Computed values

| crystal | system | functional | remark | result |
|---|---|---|---|---|
| amorphous Si0.7Y0.3O1.35N0.34 on GaN | - | dielectric-dependent PBE0 | a learned potential made the glass | computed insulator band gap 6.222 eV |
| amorphous Nb0.6Hf0.4O1.4N0.6 on 4H-SiC | - | r2SCAN with hybrid band edges | a learned potential made the glass | valence-band offset ΔEv (barrier for holes) 0.929 eV |
| hexagonal CdSe (11-20) on a NbO2 (101) substrate | - | r2SCAN+rVV10 with HSE06 band edges | - | valence band offset (film relative to the substrate) -0.98 eV; conduction band offset (film relative to the substrate) -1.04 eV |
| YAs on 3C-SiC(110) | - | r²SCAN | - | interfacial energy σ 2.83 J/m^2 |
| gallium in cobalt at 750 K | - | r²SCAN | - | free energy of grain boundary segregation -0.217 eV; grain boundary segregation energy for the lowest-energy site -0.391 eV; volume change per solute atom 2.503 Å^3 |
| P42/mnm RuO2(110) on Pnma Rb2ZnCl4(010) | - | r2SCAN+rVV10 | - | shortest interfacial contact distance 1.91 Å; interface dipole barrier 0.28 eV |
| Zn0.5625Cd0.4375S0.6875Se0.3125/Zn0.4375Mg0.5625S0.9375Te0.0625 heterojunction on ZnSe(001) | - | HSE06 + SOC | - | conduction band offset (second layer relative to the first layer) 0.745 eV; valence band offset (first layer relative to the second layer) 0.207 eV; computed band gap Eg of the first layer 2.286 eV; computed band gap Eg of the second layer 3.238 eV |
| I-42m Zr3GeO8(001) on I4/mmm WSi2(001) | - | r2SCAN+rVV10 | an idealized interface; this method failed its lab check | frozen-ion A/C of the interface -0.2 m²/F; additional equivalent oxide thickness (EOT) with clamped ions -0.1 Å |
| Sn substituting for Ga at the Pd(001)/GaAs(001) interface | 2D concentration of 1.56×10¹⁴ atoms per cm² | HSE06 | a coarse k-mesh; a lone dopant may differ; an idealized interface; the same calculation in r2SCAN failed its lab check on Si and Ge | ΔSBH for electrons (doped − undoped) 0.01 eV |
| Ta2C (01-11)/SrBi2O4 (100) stack | - | r2SCAN+rVV10 | - | shortest interfacial contact distance 1.92 Å; interface dipole barrier 2.51 eV |
| TiCu/GaN (000-1) contact | - | r²SCAN | - | interfacial energy σ -0.51 J/m^2 |
| CaWO4 (001) with a W (110) overlayer | - | r2SCAN+rVV10 with HSE06 band edges | - | Schottky barrier height for electrons 1.35 eV |